First-principles data

[r2SCAN+rVV10] Zn3AlSb3 (space group C2): mean atomic volume = 25.4 Å³/atom
[r²SCAN] Lu3CuO5 (space group P6_3/mcm): mean atomic volume = 11.4 Å³/atom